{"compound": "NbTi4HfN6", "space_group": "P4/mmm", "method": "PBEsol", "electronic density of states near the Fermi level (within about 0.4 eV) [states/eV per atom]": 0.418}
{"compound": "DyAg2In", "space_group": "Fm-3m", "system": "(110) surface, 4.9 Å film", "method": "PBEsol", "mean nearest-neighbor separation [Å]": 2.894, "film thickness measured between the outermost atomic centers [Å]": 2.599, "minimum nearest-neighbour distance [Å]": 2.874}